Computed values

According to LC-ωPBE-D3(BJ)/SMD//B3LYP-D4 with no outer waters, the aqueous conversion of [Sc(C6H4O2)(H2O)4]⁺ (octahedral, singlet, ligand bound by 2 phenolic O) to [Sc(C6H5O2)(OH)(H2O)3]⁺ (octahedral, singlet, ligand bound by 1 phenolic O and 1 phenolic OH, protonated at coordinated phenolic O) (balanced by liquid water; ligand, in any protonation state: catecholate) (remark: not checked against measurements) has a ΔG⦵ at 25 °C of 14.6 kJ/mol.